DFT results

Within RPBE on rescaled r²SCAN geometries, cleavage through a sheet of Ti on Co sites in the (111) plane of CoSi2 (Fm-3m) (fluorite-type structure, 2.05 Ti per nm² or 1 per 4 primitive cells of the plane, neutral cell, cut between atomic planes 1.53 Å apart, with Si outermost on both sides) (remark: not checked against measurements) is found to have a change in the rigid work of separation per Ti atom (from the pure crystal's) of -0.53 eV, a peak traction (in rigid separation, estimated at r2SCAN's peak opening) of 24.6 GPa and a relative change in the peak traction (from the pure crystal's, estimated at r2SCAN's peak opening) of -2.1 %.